DFT results

We ran LAK on r²SCAN geometries on an In atom (neighbours O at 2.02, 2.10, 2.13, 2.14 and 2.40 Å; nearest metal Zn at 2.90 Å; 2.48 Å from the defect) at an O vacancy (charge +1; the missing O was bonded to 2 In and 1 Zn; nearest metals Zn at 1.9 Å, In at 2.2 Å, In at 2.5 Å, Zn at 2.8 Å and Zn at 3.1 Å) in a-InGaZnO4 obtained at a quenching rate of 270 K ps⁻¹ (remark: a learned potential made the glass; this form is never the stable one in HSE06) and found that its l = 0 component of the spin population in the atom's PAW augmentation sphere is 0.001 electrons, its atomic p spin population (PAW sphere) is -0.001 electrons and its net spin of d character in the atom's projector augmented-wave sphere is 0.000 electrons.